Calculated properties

PBEsol run on YScAg4 (1 0 0) (Cmmm), film thickness 5.1 Å finished: N(E) within ~0.2 eV of E_F = 0.910 states/eV per atom
BEEF-vdW run on ReGa3 (P42/mnm), (100) surface, 9.7 Å film finished: N(E) within ~0.2 eV of E_F = 0.481 states/eV per atom
WC run on Pd7GaAs2 (I4/mmm) finished: N(E) within ~0.2 eV of E_F = 0.371 states/eV per atom
HSE06 run on VRh2Pt (Ama2), (100) surface, 4.3 Å film finished: N(E) within ~0.2 eV of E_F = 0.865 states/eV per atom
PBEsol run on BaPt2Al2 (1 0 0) (P4/nmm), film thickness 6.6 Å (remark: doubtful) finished: N(E) within ~0.2 eV of E_F = 0.394 states/eV per atom
LDA run on Pd2AuGa2 (1 0 0) (P4/mbm), film thickness 10.7 Å (remark: doubtful) finished: N(E) within ~0.2 eV of E_F = 0.471 states/eV per atom
PBEsol run on LaRuIrGa2 (I-4m2) finished: N(E) within ~0.2 eV of E_F = 0.436 states/eV per atom
PBEsol run on Zr4NS, (110) film, about 8 Å thick ({100} on the underlying tetragonal axes), with Se for the outermost S finished: N(E) within ~0.2 eV of E_F = 0.985 states/eV per atom
PBEsol run on Hf2ZrNbN3 (11-20) (R3m), film thickness 4.8 Å finished: N(E) within ~0.2 eV of E_F = 0.691 states/eV per atom
PBEsol run on TaNb2C3 (1 0 0) (P4/nmm), film thickness 6.3 Å finished: N(E) within ~0.2 eV of E_F = 0.446 states/eV per atom
r²SCAN run on ordered Zr0.5Ti0.5Pd, (110) thin film, roughly 13 angstroms thick, using the ordered phase's crystallographic axes, outermost palladium atoms replaced by zinc finished: N(E) within ~0.2 eV of E_F = 0.782 states/eV per atom, spin polarization near E_F = 0.85 %, largest local spin magnetic moment μ_spin = 1.234 Bohr magnetons
MS0 run on VWAl (11-20) (P3m1), film thickness 8.7 Å finished: N(E) within ~0.2 eV of E_F = 0.836 states/eV per atom
r²SCAN run on Au (3 1 1) (Im-3m), film thickness 12.2 Å finished: N(E) within ~0.2 eV of E_F = 0.265 states/eV per atom
r2SCAN+D3(BJ)-ATM+SOC run on D024 TiPt3 (0001), film thickness 6.7 Å finished: N(E) within ~0.2 eV of E_F = 0.685 states/eV per atom
PBEsol run on SrAu2ZnSn (1 0 0) (I-4m2), film thickness 11.0 Å finished: N(E) within ~0.2 eV of E_F = 0.453 states/eV per atom
LDA run on hcp Ba (10-10), film thickness 3.8 Å finished: N(E) within ~0.2 eV of E_F = 2.942 states/eV per atom
r2SCAN+rVV10 run on Sc2SiS (11-20) (R-3m), film thickness 7.4 Å finished: N(E) within ~0.2 eV of E_F = 0.373 states/eV per atom
TM run on ordered TiIn0.8Ga0.2 (P4/mmm) finished: N(E) within ~0.2 eV of E_F = 0.803 states/eV per atom
PBEsol run on Zr2Ni2Ag (1 0 0) (P4/mbm), film thickness 10.5 Å (remark: doubtful: the average over energy may be far from the value at the Fermi level itself, and can even change the other way) finished: N(E) within ~0.2 eV of E_F = 0.741 states/eV per atom
r²SCAN run on Ni3Sn (Pmmn) finished: N(E) within ~0.2 eV of E_F = 0.618 states/eV per atom
PBEsol run on V4GaGeC2 (11-20) (P-6m2), film thickness 4.4 Å finished: N(E) within ~0.2 eV of E_F = 0.462 states/eV per atom
r2SCAN+rVV10 run on TiNi3Al4 (I4/mmm) finished: N(E) within ~0.2 eV of E_F = 0.469 states/eV per atom, spin polarization near E_F = -6.75 %, largest local spin magnetic moment μ_spin = 0.741 Bohr magnetons
r²SCAN run on Fe4Pt2Pd3 (1 0 0) (C2/m), film thickness 8.0 Å finished: N(E) within ~0.2 eV of E_F = 0.753 states/eV per atom, spin polarization near E_F = -68.53 %, largest local spin magnetic moment μ_spin = 3.407 Bohr magnetons
LDA run on Cu2Ni3Sn2 (0 1 0) (Cm), film thickness 5.8 Å finished: N(E) within ~0.2 eV of E_F = 0.598 states/eV per atom
HSE06 run on SrPdZnSn2 (1 0 0) (P4/nmm), film thickness 9.1 Å (remark: doubtful) finished: N(E) within ~0.2 eV of E_F = 0.435 states/eV per atom
HSE06 run on La6GaSb2 (10-10) (P-62m), film thickness 7.4 Å finished: N(E) within ~0.2 eV of E_F = 1.464 states/eV per atom
rev-vdW-DF2 run on Ta3Nb8 (0 0 1) (C2/m), film thickness 12.4 Å finished: N(E) within ~0.2 eV of E_F = 1.301 states/eV per atom
HSE06 run on VPd (1 0 0) (P4/nmm), film thickness 13.8 Å (remark: doubtful: a missing or small moment may come from starting with too little spin, or none) finished: N(E) within ~0.2 eV of E_F = 0.604 states/eV per atom
HSE06 run on Ta3Pd (1 0 0) (Cmmm), film thickness 8.6 Å finished: N(E) within ~0.2 eV of E_F = 0.743 states/eV per atom
r2SCAN+rVV10 run on Y4Al2O (1 0 0) (I4/mmm), film thickness 11.4 Å finished: N(E) within ~0.2 eV of E_F = 0.732 states/eV per atom
r²SCAN run on Cr2ZrS4 (0 0 1) (C2/m), film thickness 10.8 Å finished: N(E) within ~0.2 eV of E_F = 0.450 states/eV per atom, spin polarization near E_F = 44.19 %, largest local spin magnetic moment μ_spin = 3.190 Bohr magnetons
r2SCAN+SOC run on Pt4In (1 0 0) (I4/m), film thickness 9.4 Å finished: N(E) within ~0.2 eV of E_F = 0.822 states/eV per atom